tetragonal lithium gallate (LiGaO2) (I-42d), (110) face, film 9.5 angstroms in thickness
functional: vdW-DF3-opt2
remark: doubtful: it includes the strain energy of another functional's geometry
surface energy per unit area: 1.42 J/m²

orthorhombic SrCaAuN (strontium calcium gold nitride) (Cmcm), (110) face, film 10.8 angstroms in thickness
functional: PET-OMAD-S+D3(BJ) (machine-learned potential)
surface energy per unit area: 1.42 J/m²